We ran LAK on r2SCAN geometries on an In atom (bonded to 4 O; to 5 O without the defect; 2.33 Å from the defect) at an O vacancy (charge +2; the missing O was bonded to 2 In and 1 Ga; nearest metals In at 2.3 Å, In at 2.5 Å, Ga at 3.0 Å, In at 3.2 Å and Ga at 3.4 Å) in amorphous InGaZnO4 (remark: such values missed their lab check, which had only other elements; a learned potential made the glass) and found that its C_Q(¹¹⁵In) is 136 MHz.